Calculated properties

rhombohedral Cd2HfTiO6 (#146) / HSE06 / atomic volume 12 Å^3/atom
AlB2-type vanadium diboride, boron-site chlorine (Cl_B), on 1 of 16 sublattice sites / r²SCAN / substitution energy 8.9 eV
monoclinic In7GaTe4Se4 (#6) / rVV10 / polycrystalline shear modulus in the Voigt-Reuss-Hill approximation 12.41 GPa / E_Hill 32.12 GPa / Poisson's ratio (Voigt–Reuss–Hill average) 0.294
monoclinic Pb2Cd2S3Te (#8), (010) surface plane, 8.2 Å thick layer / r²SCAN / ionization potential (IP) 5.2 eV
Cu3Sn (P63/mmc) / SCAN+rVV10 / DOS within ~0.4 eV of E_F 0.259 states/eV per atom
monoclinic CdSr3CaO5 (#8) / SevenNet-l3i5 (machine-learned potential) / formation energy -2.4 eV per atom
rhombohedral Zr2Nb2C3 (#166) / r²SCAN / unit cell dimension a 3.225 Å / lattice parameter c 31.66 Å / density 7.063 g/cm3 / average nearest-neighbor distance 2.259 Å / shortest interatomic distance 2.248 Å
hexagonal PdIn (#191), neutral helium in an interstitial position (He_i), In-rich environment, 36 atoms per supercell / PET-OMat-S (machine-learned potential) / E_f 0.4 eV
BaPd4B (Pnma) / MS-B86bl (remark: doubtful: it includes the strain energy of another functional's geometry) / formation energy -0.5 eV per atom
orthorhombic In4PAs3 (#31), (010) surface plane, 17.1 Å thick layer / HISS / E_vac − E_CBM 4.0 eV
rhombohedral Ca2S (#166), neutral vacancy on the calcium sublattice (V_Ca) (3-fold site), Ca-rich environment, 24 atoms per supercell / r2SCAN-L (remark: doubtful: it includes the strain energy of another functional's geometry) / E_f 1.6 eV
orthorhombic Ti3AlB4 (#47), neutral boron-on-aluminum antisite defect (B_Al), 32-atom supercell, elemental reference states / PET-OMAD-S (machine-learned potential) / E_f 1.8 eV
B2 MoW / PBEsol+DMFT / maximum PM-phase persistent d-shell moment 0.047 Bohr magnetons / maximum equal-time d-shell moment 1.714 Bohr magnetons / effective mass enhancement 1.056
tetragonal CaTiO3 (I4/mcm) / r2SCAN+D3(BJ) / calculated bandgap energy 2.7 eV; vs measured: CaTiO3 (Pnma): band gap 3.5 eV (powder)
ScNbPd14 (P4/mmm), neutral Pd vacancy (site 4 of 5), 32-atom cell / r²SCAN / average outward breathing displacement of the defect's nearest neighbours -0.049 Å / largest displacement magnitude among host-lattice atoms 0.074 Å
rhombohedral Sr2PdAl (#160), (11-20) surface plane, 13.1 Å thick layer / HSE06 (remark: doubtful: it includes the strain energy of another functional's geometry) / surface energy per unit area 0.6 J/m²
monoclinic ZrW2MoSe3S5 (#6) / r2SCAN+D3(BJ) (remark: doubtful) / extinction coefficient at 589 nm 0.633
Mn7Fe (Fm-3m), neutral Fe-on-Mn antisite (next to 12 Mn), 32-atom cell / r²SCAN / DOS within ~0.4 eV of E_F 0.746 states/eV per atom / spin polarisation in the vicinity of the Fermi level -55.86 % / maximum site-projected spin moment 3.818 Bohr magnetons
MnCuGa (P-6m2) / PBEsol / c12 111.5 GPa / c13 50.32 GPa / c33 270.2 GPa / c44 56.54 GPa / maximum site-projected spin moment 2.949 Bohr magnetons / Poisson's ratio (Voigt–Reuss–Hill average) 0.271
monoclinic rubidium hexatitanate (#12), neutral vacancy on the titanium sublattice (V_Ti) (site 2 of 3), 42-atom supercell, elemental reference states / PBEsol / E_f 15.0 eV
LuCuPbSe3 (Cmcm), Hf substituting for Lu, 1 in 6 / PBEsol / substitution energy 1.6 eV
orthorhombic CdSnSCl2 (#63), chlorine-site selenium (Se_Cl), on 1 of 12 sublattice sites / mBEEF (remark: doubtful: it includes the strain energy of another functional's geometry) / substitution energy 2.4 eV
rhombohedral V4W (#166), (10-11) surface plane, 10.6 Å thick layer / HSE06 / DOS within ~0.2 eV of E_F 0.833 states/eV per atom
Zr2AlSi2, (100) film, about 8 Å thick (on the ordered crystal's own axes) / HSE06 / DOS within ~0.2 eV of E_F 0.396 states/eV per atom
monoclinic BeV2O6 (#5), oxygen-site nitrogen (N_O) (site 3 of 3), 4.17% N doping / DSH / calculated widest band gap in the vicinity of the Fermi level 3.767 eV / calculated energy gap between occupied and unoccupied states 3.767 eV / M_tot per cell 1 Bohr magnetons / maximum site-projected spin moment 0.744 Bohr magnetons
monoclinic Sr2LuBiO6 (#12), neutral bismuth-on-strontium antisite defect (Bi_Sr), 30-atom supercell, elemental reference states / HSE06 (remark: doubtful: it includes the strain energy of another functional's geometry) / E_f 5.2 eV
orthorhombic IrAlO4 (#65) / OFR2 / atomic volume 10 Å^3/atom
monoclinic K2TeBr4I2 (#12), neutral iodine-on-tellurium antisite defect (I_Te), 36-atom supercell, elemental reference states / HSE06 (remark: doubtful: it includes the strain energy of another functional's geometry) / E_f 2.8 eV
HfPtS3Se, 2D sheet / r²SCAN (remark: doubtful) / E_vac − E_CBM 5.3 eV
trigonal Ba3Sr2Nb4O15 (#156) / HSE06 / density 5.976 g/cm3 / average nearest-neighbor distance 2.069 Å / unit cell dimension a 5.736 Å / lattice parameter c 11.69 Å / average distance d_avg from Ba to the 12 nearest atoms 2.880 Å / average distance d_avg from Sr to the 12 nearest atoms 2.893 Å
trigonal Zr6SiSb2 (#157) / WC / DOS within ~0.4 eV of E_F 0.636 states/eV per atom
monoclinic RbK2TlCl4 (#10) / SCAN0 / calculated widest band gap in the vicinity of the Fermi level 6.076 eV / calculated energy gap between occupied and unoccupied states 6.076 eV